Simulation summary

Compound & Symmetry & Case & Method & Remark & Result \\
\hline
Pt1 Rh2 & P$\bar{3}$m1, No. 164 & - & HSE & - & density of states within about 0.2 eV of the Fermi level 1.065 states/eV per atom; mean Fermi velocity 5.373 10⁵ m/s \\
Cu2 La3 Zn1 & P4/mmm, No. 123 & (110) face, 7.7 Å thick & r²SCAN & - & density of states within about 0.2 eV of the Fermi level 0.938 states/eV per atom \\
Hf3 Se1 & I$\bar{4}$, No. 82 & (110) face, 15.3 Å thick & MVS & - & density of states within about 0.2 eV of the Fermi level 0.707 states/eV per atom \\
P2 Ti1 W1 & P$\bar{3}$m1, No. 164 & - & HSE & - & density of states within about 0.2 eV of the Fermi level 0.314 states/eV per atom; mean Fermi velocity 4.068 10⁵ m/s \\
Co3 Si1 & I4/mcm, No. 140 & - & HSEsol & - & density of states within about 0.2 eV of the Fermi level 0.259 states/eV per atom; spin polarisation near the Fermi level -20.77 %; largest spin moment on one atom 1.754 μB \\
Cr3 Pd2 & - & (110) film, ~8 Å thick, outermost Cr replaced by Ta & optPBE-vdW & - & density of states within about 0.2 eV of the Fermi level 1.130 states/eV per atom; spin polarisation near the Fermi level -4.69 %; largest spin moment on one atom 0.467 μB \\
Ta3 V1 W4 & P4/mmm, No. 123 & (110) face, 11.2 Å thick & r2SCAN+D3(BJ)-ATM+SOC & doubtful & density of states within about 0.2 eV of the Fermi level 0.819 states/eV per atom \\
Ir1 W1 & - & (110) film, ~8 Å thick, outermost Ir replaced by Al & TASK & - & density of states within about 0.2 eV of the Fermi level 0.604 states/eV per atom \\
Cu1 P1 Si1 Zr1 & P4/nmm, No. 129 & (100) face, 5.3 Å thick & r²SCAN & - & density of states within about 0.2 eV of the Fermi level 0.807 states/eV per atom \\
L21 ScNi$_2$Al & - & (110) face, 8.5 Å thick & HSE & - & density of states within about 0.2 eV of the Fermi level 0.452 states/eV per atom \\
Mg5 Y1 & R32, No. 155 & (10$\bar{1}$0) face, 9.6 Å thick & mTASK & - & density of states within about 0.2 eV of the Fermi level 0.604 states/eV per atom \\
Al1 Co1 Rh2 & P3m1, No. 156 & (11$\bar{2}$0) face, 4.0 Å thick & GGA-PBEsol & - & density of states within about 0.2 eV of the Fermi level 1.417 states/eV per atom; spin polarisation near the Fermi level -11.00 %; largest spin moment on one atom 1.653 μB \\
Ru2Co3 & - & (100) film, about 11 Å thick ({211} on the underlying cubic axes) & r²SCAN & - & density of states within about 0.2 eV of the Fermi level 1.052 states/eV per atom; spin polarisation near the Fermi level -5.70 %; largest spin moment on one atom 1.965 μB \\
Al8 Cu1 Rh2 & C2/m, No. 12 & (010) face, 13.6 Å thick & GGA-PBEsol & - & density of states within about 0.2 eV of the Fermi level 0.291 states/eV per atom \\
Np & P4/nmm, No. 129 & (100) face, 4.6 Å thick & HSE & - & density of states within about 0.2 eV of the Fermi level 1.425 states/eV per atom \\
C4 Nb3 W1 & R$\bar{3}$m, No. 166 & (11$\bar{2}$0) face, 6.3 Å thick & r²SCAN & doubtful & density of states within about 0.2 eV of the Fermi level 0.488 states/eV per atom \\
HfN & P63/mmc & (10-10) surface, 5.4 Å film & r²SCAN & doubtful: the average over energy may be far from the value at the Fermi level itself, and can even change the other way & density of states within about 0.2 eV of the Fermi level 0.405 states/eV per atom \\
Li3 O4 Os1 & C2/m, No. 12 & - & r2SCAN-L & not the ground state & density of states within about 0.2 eV of the Fermi level 0.296 states/eV per atom; spin polarisation near the Fermi level 70.25 %; largest spin moment on one atom 1.541 μB \\
Cu1 Ni3 Sn3 & Cm, No. 8 & (010) face, 10.1 Å thick & LDA & - & density of states within about 0.2 eV of the Fermi level 0.692 states/eV per atom \\
La1 Mg1 Si2 & I4$_1$/amd, No. 141 & (110) face, 7.6 Å thick & mBEEF & doubtful & density of states within about 0.2 eV of the Fermi level 0.331 states/eV per atom \\
Cu3 Mg1 Zn2 & P6$_3$/mmc, No. 194 & (10$\bar{1}$0) face, 10.8 Å thick & HSE & - & density of states within about 0.2 eV of the Fermi level 0.288 states/eV per atom \\
As1 Ru6 Ti5 & - & (001) film, with a thickness of about 13 Å, orientation given in the ordered crystal's own axes & GGA-PBEsol & - & density of states within about 0.2 eV of the Fermi level 0.652 states/eV per atom \\
Al2 Pd8 Sb1 & C2/m, No. 12 & (100) face, 6.6 Å thick & r²SCAN & - & density of states within about 0.2 eV of the Fermi level 0.451 states/eV per atom \\
Y2PdSe & R-3m & (11-20) surface, 7.9 Å film & WC & - & density of states within about 0.2 eV of the Fermi level 0.412 states/eV per atom \\